Calculated properties

Compound	Symmetry	Case	Method	Remark	Result
(1 1 0)-oriented RhNiCuZn surface	F-43m	6.1 Å film	HSE06	doubtful	work function 4.56 eV
(1 0 0)-oriented La2Sc2Sb2P surface	I4/mmm	9.6 Å film	r²SCAN+SOC	-	work function 3.18 eV
NiCu2Al2	-	(010)-oriented slab, about 7 Å thick ({001} on the underlying tetragonal axes)	HSE06	-	work function 4.40 eV
Ba2MgH6	Fm-3m	(111) surface, 13.8 Å film	r2SCAN	-	ionization potential 3.98 eV
NiCl2	P63mc	Cl-site Se (site 2 of 2), 1 in 16	LDA	doubtful: it includes the strain energy of another functional's geometry	substitution energy 1.59 eV
RhPdAs	P-62m	(10-10) surface, 16.7 Å film	r2SCAN	-	γ_surf 1.47 J/m2
YRhZnCd3	R3m	-	SOGGA	-	formation enthalpy -0.23 eV/atom
ordered CaGa2.5Al1.5	P-4m2	neutral antisite Al on the Ga sublattice (site 3 of 4), 30-atom cell	PBEsol	-	density of states within about 0.4 eV of the Fermi energy 0.275 states/eV per atom
Ga2Al5P7	R3m	P-site Se (site 5 of 7), 1 in 21	HSE06	doubtful	total spin moment per cell 0.500 μB; maximum local spin moment 0.009 μB
RhPt3Cu12	P4/mmm	-	N12-SX	-	density of states within about 0.4 eV of the Fermi energy 0.345 states/eV per atom
(10-11)-oriented Mg2Ga surface	P63/mmc	10.6 Å film	v2-sregTM	doubtful	work function 3.88 eV
YZnPS	R-3m	2D sheet, 1 layer	r²SCAN+D3(BJ)	-	hole effective mass (harmonic mean over directions) 0.227 m_e
Sc2TaBC	C2	-	r²SCAN+D3(BJ)-ATM	-	formation enthalpy -0.54 eV/atom
Pt3Bi4Te2	P31m	(10-10) surface, 6.1 Å film	PBEsol	-	density of states within about 0.2 eV of the Fermi energy 0.472 states/eV per atom
NbW3S8	Pm	S-site Bi (site 7 of 8), 1 in 32	HSE06+D3(BJ)	doubtful: this method may have relaxed the cell to another structure than the given one	density of states within about 0.4 eV of the Fermi energy 0.130 states/eV per atom
(11-20)-oriented RbNbCl6 surface	R-3m	14.4 Å film	PBEsol	-	electron affinity 5.27 eV